Calculated properties

We ran PET-OMat-S (machine-learned potential) on mercury antimonide (Hg₃Sb) (space group #25) (same cell size and shape as Ag₃Sb) (remark: without LO-TO splitting) and found that its highest Γ-point phonon frequency is 162 cm^-1.
We ran PBEsol on wurtzite magnesium telluride (+1% strain applied along the [11̄00] axis) (remark: without LO-TO splitting) and found that its highest Γ-point phonon frequency is 260 cm^-1.
When InGaAlSb3 (space group P3m1) is calculated with PBEsol (remark: without LO-TO splitting), the highest Γ-point phonon frequency is 313 cm^-1.
When phosphorus(V) sulfide (space group #43) is calculated with SevenNet-l3i5+D3(BJ) (machine-learned potential) (remark: without LO-TO splitting), the highest Γ-point phonon frequency is 792 cm^-1.
When ordered Cd₀.₇₅Zn₀.₂₅Se (space group #215) is calculated with PBE (remark: without LO-TO splitting), the highest Γ-point phonon frequency is 180 cm^-1.
When rock salt lead monoselenide (space group #225) is calculated with r2SCAN (remark: without LO-TO splitting), the highest Γ-point phonon frequency is 29 cm^-1. In the lab, it shows a zone-centre TO phonon of 44 cm⁻¹ (300 K).
When ordered Ga₀.₅Al₀.₅N (space group #166) (same cell size and shape as ScAlN₂) is calculated with PET-MAD-S 1.6 (machine-learned potential) (remark: without LO-TO splitting), the highest Γ-point phonon frequency is 680 cm^-1.
We ran PET-OMat-S (machine-learned potential) on Ca3AsSb (space group Pm-3m) (+2.4% uniaxial strain along [110]) (remark: without LO-TO splitting) and found that its highest Γ-point phonon frequency is 304 cm^-1.